Simulation summary

Formula & Symmetry & Theory & ion-clamped dielectric constant & Index of refraction & Birefringence & Reflectance in the transparent region below the gap & Clamped-ion polarisability [Å³ per formula unit] \\
\hline
Al1 Hf2 Pt2 Sb1 & I$\bar{4}$2d & DFT-HSE06 & 14.3 & 3.78 & 0.021 & 0.338 & 23.9 \\